DFT results

LDA predicts that a neutral vacant nickel site (Va(Ni)) in thiospinel nickel cobalt sulfide (28-site supercell) has an average DOS within approximately ±0.4 eV of the Fermi level of 0.641 states/eV per atom.
r²SCAN gives phosphorus-site carbon (C(P)) in Sc8P3S4O (space group No. 166) (1-in-6 replacement) an average DOS within approximately ±0.4 eV of the Fermi level of 0.366 states/eV per atom.
r2SCAN-L gives palladium-site antimony (Sb(Pd)) (site 2 of 2) in AlPd2 (space group No. 62) (1-in-16 replacement) an average DOS within approximately ±0.4 eV of the Fermi level of 0.273 states/eV per atom.
LDA predicts that a neutral vacant platinum site (Va(Pt)) (site 3 of 4) in Pt9Ti2Ge (space group No. 123) (24-site supercell) (remark: doubtful: the average over energy may be far from the value at the Fermi level itself, and can even change the other way) has an average DOS within approximately ±0.4 eV of the Fermi level of 0.513 states/eV per atom.
PBEsol predicts that a neutral vacant niobium site (Va(Nb)) (site 2 of 2) in PdNb3Ti4 (space group No. 47) (32-site supercell) has an average DOS within approximately ±0.4 eV of the Fermi level of 1.352 states/eV per atom.
HISS gives neutral calcium on the iridium site (Ca(Ir)) in IrMg4Ca (space group No. 51) (24-site supercell) an average DOS within approximately ±0.4 eV of the Fermi level of 0.452 states/eV per atom.
HSE06 gives carbon-site gallium (Ga(C)) (next to 3 C) in GeSiC3 (space group No. 44) (1-in-30 replacement) an average DOS within approximately ±0.4 eV of the Fermi level of 0.068 states/eV per atom.
HSE06 gives dizirconium silicide (Zr2Si) (space group No. 140) an average DOS within approximately ±0.4 eV of the Fermi level of 0.387 states/eV per atom.
r2SCAN+SOC predicts that gallium-site aluminum (Al(Ga)) in GaAuZr6 (space group No. 200) (1-in-4 replacement) has an average DOS within approximately ±0.4 eV of the Fermi level of 0.866 states/eV per atom.
HSE06+D3(BJ) gives I substituting for Te in 1T-HfTe2 (space group P-3m1) (1 in 18) an average DOS within approximately ±0.4 eV of the Fermi level of 0.216 states/eV per atom.
HISS gives a neutral vacant ruthenium site (Va(Ru)) in NiRu2Y3 (space group No. 123) (24-site supercell) an average DOS within approximately ±0.4 eV of the Fermi level of 0.356 states/eV per atom.
BEEF-vdW gives a neutral vacant yttrium site (Va(Y)) in GaIr3Y2 (space group No. 194) (36-site supercell) an average DOS within approximately ±0.4 eV of the Fermi level of 0.719 states/eV per atom.